Computed values

We ran isotropic Eliashberg theory in r2SCAN on BeCo3Si4 (space group R-3m) and found that its r2SCAN-based critical temperature within the isotropic Migdal–Eliashberg formalism is 0.4 K.
When W2ScC3 (space group P63/mmc) is calculated with isotropic Eliashberg theory in r2SCAN, the r2SCAN-based critical temperature within the isotropic Migdal–Eliashberg formalism is 10.5 K.
We ran isotropic Eliashberg theory in r2SCAN on PbBa (space group Cmcm) and found that its r2SCAN-based critical temperature within the isotropic Migdal–Eliashberg formalism is 0.0 K.
When TaHoC2 (space group R-3m) is calculated with isotropic Eliashberg theory in r2SCAN, the r2SCAN-based critical temperature within the isotropic Migdal–Eliashberg formalism is 0.0 K.
We ran isotropic Eliashberg theory in r2SCAN on SiC2 (space group P42/mmc) and found that its r2SCAN-based critical temperature within the isotropic Migdal–Eliashberg formalism is 0.0 K.
We ran isotropic Eliashberg theory in r2SCAN on Ti4ZnSi2B4 (space group Cmmm) and found that its r2SCAN-based critical temperature within the isotropic Migdal–Eliashberg formalism is 0.0 K.
When Ni2CsP2 (space group I4/mmm) is calculated with isotropic Eliashberg theory in r2SCAN, the r2SCAN-based critical temperature within the isotropic Migdal–Eliashberg formalism is 1.2 K.
We ran isotropic Eliashberg theory in r2SCAN on Bi4ThAc3 (space group C2/m) and found that its r2SCAN-based critical temperature within the isotropic Migdal–Eliashberg formalism is 0.0 K.